Simulation summary

compound	symmetry	system	method	remark	result	measured
Ge2H2Cl4	P21/c	on the lattice of Si2H2Cl4	rVV10	-	calculated smallest direct gap 3.617 eV	-
HHgOF	Pmn2₁	-	QSGW	-	calculated smallest direct gap 3.277 eV	-
barium hafnium titanium oxide (Ba₆HfTi₃O₁₄)	Amm2	with the lattice vectors of Ba₆HfZr₃O₁₄	DFT-PBEsol	-	calculated smallest direct gap 1.758 eV	-
C18H12N2O2	C2	at 6 GPa	rVV10	-	calculated smallest direct gap 2.489 eV	-
C₁₀H₂₄P₂O₄	C2/m	at 2 GPa	r²SCAN+D4	-	calculated smallest direct gap 3.794 eV	-
hexagonal InGaO3	P63/mmc	-	HSEsol	-	calculated smallest direct gap 3.381 eV	InGaO3 (β-Ga2O3 type, C2/m): band gap = 3.3 eV (approximate)
barium cadmium oxide (Ba₂CdO₃)	Pnma	-	DFT-HSE06	-	calculated smallest direct gap 3.458 eV	-
AgZnNbO4	I-4	-	DSH	-	calculated smallest direct gap 5.984 eV	-
C₆H₄BClF₃PO₂	C2/c	-	N12-SX	-	calculated smallest direct gap 4.172 eV	-
C₁₀H₉BrClNO₂	P2₁	at 8 GPa	rVV10	doubtful: the cell isn't fully relaxed	calculated smallest direct gap 3.429 eV	-
Rb₂O₈IBr	I4̄m2	at 7.5 GPa	HSEsol	-	calculated smallest direct gap 4.623 eV	-
silver gold mercury oxide (Ag₃AuHg₂O₈)	P1̄	+2% [100] uniaxial strain	DFT-HSE06	-	calculated smallest direct gap 2.024 eV; energy relative to the unstrained cell 1.334 meV/atom; uniaxial stress, positive in tension 1.809 GPa	-
Rb₂TeO₂F₄	I4/m	-0.75% [100] uniaxial strain	evGW@r²SCAN	-	calculated smallest direct gap 8.528 eV; median energy of the optical transitions 18.82 eV	-
rubidium sodium phosphide (Rb₂NaP)	P6₃/mmc	-	DFT-HSE06	-	calculated smallest direct gap 0.844 eV; hole mass (harmonic mean over directions) 1.052 m_e	-
SiCl4	I-43m	-	RS-DDH	-	calculated smallest direct gap 10.38 eV	-
indium aluminum arsenide (InAlAs₂)	P3m1	biaxially strained by -3% in the (112̄0) plane, cell otherwise fixed	GW (G0W0 from r²SCAN)	-	calculated smallest direct gap 1.922 eV	-